Simulation summary

1. bare Si(001)-(2×1) surface, biaxial strain −1.5%, reaction Ge2H6(g) → GeH3* + GeH3* (dissociative adsorption; the two halves go to facing atoms of two dimer rows) at whichever two nearby dimer atoms give the lowest path (bare Si and bare Si), 2.29 nm² cell: HSE06-D3(BJ)//r2SCAN+rVV10 (remark: not checked against measurements) pre-reaction adsorption energy, negative when bound -0.88 eV, product energy referenced to the separated reactants, at the energetically preferred site found -2.73 eV